Simulation summary

With r2SCAN, we obtain for Os substituting for Cu at the unstable stacking fault for 1/2[11̄0] slip on (110) in Cu [Fm3̄m, No. 225] a Q_Bader(Os), site nearest the fault plane of -0.37 e, a dNN(Os), site closest to fault plane of 2.399 Å, an osmium Bader net charge away from the fault (bulk-like site) of -0.42 e, a shortest bond length of Os in the bulk-like region away from the fault of 2.555 Å and a ΔV_rel at a site remote from the fault plane of 3.6 Å3.